First-principles data

We ran r2SCAN+SOC on Rb3CaMn2F9 (P-3m1, trigonal) and found that its magnetic anisotropy constant is -0.025 MJ/m³ and its magnetic anisotropy energy is -0.019 meV per magnetic atom. When V4C2SbAs (P-6m2) is calculated with r2SCAN+SOC, the magnetic anisotropy constant is 0.33 MJ/m³ and the magnetic anisotropy energy is 0.11 meV per magnetic atom.